First-principles data

## NiZnSb (F-43m)
r²SCAN results
imaginary part of the interband dielectric function averaged over 800–2500 nm: 6.2
average 700–1350 nm optical absorption per particle volume for a small spherical nanoparticle in water: 11.2 μm² per μm³
average 400–700 nm optical absorption per particle volume for a small spherical nanoparticle in water: 11.7 μm² per μm³

## Ti2Se (Pnnm)
r2SCAN+rVV10 results
imaginary part of the interband dielectric function averaged over 800–2500 nm: 38.1
average 700–1350 nm optical absorption per particle volume for a small spherical nanoparticle in water: 4.9 μm² per μm³
average 400–700 nm optical absorption per particle volume for a small spherical nanoparticle in water: 15.1 μm² per μm³